DFT results

| crystal | space group | theory | remark | result |
|---|---|---|---|---|
| lithium tellurite | #150 | TASK | - | m_h* (harmonic average over directions) 2.401 m₀ |
| In2TeSSe | Cc | WC | - | m_h* (harmonic average over directions) 0.484 m₀ |
| Ag3InGa2O6 | #12 | r²SCAN | doubtful | m_h* (harmonic average over directions) 0.738 m₀ |
| CaS3 | Aea2 | GGA-PBEsol | - | m_h* (harmonic average over directions) 0.607 m₀ |
| Ga2Al2AsSb3 | #8 | r²SCAN | - | m_h* (harmonic average over directions) 0.151 m₀ |
| CaNbSbO6 | #8 | r²SCAN | doubtful | m_h* (harmonic average over directions) 3.319 m₀ |
| BaSrAuSb | #216 | PBEsol+D3(BJ) | - | m_h* (harmonic average over directions) 0.208 m₀ |
| Na4Be4AsP3 | #107 | AM05 | - | m_h* (harmonic average over directions) 0.342 m₀ |
| AsSCl | P21/m | rVV10 | - | m_h* (harmonic average over directions) 1.389 m₀; Hill shear modulus 11.64 GPa; Hill-averaged Young's modulus 30.39 GPa; ν (Hill average) 0.305 |
| Ca6SiGeO2 | #44 | r²SCAN | - | m_h* (harmonic average over directions) 0.097 m₀; maximum zone-centre vibrational frequency of the computational cell 391.3 cm⁻¹; energy of mixing ΔE_mix (reference states: Ca3SiO and Ca3GeO, both in space group Imma) 0.018 meV per atom |
| AsNbO4 | #88 | LDA | - | m_h* (harmonic average over directions) 1.035 m₀ |
| Sr2Sc2O5 | C2/m | mBJ | doubtful | m_h* (harmonic average over directions) 1.775 m₀ |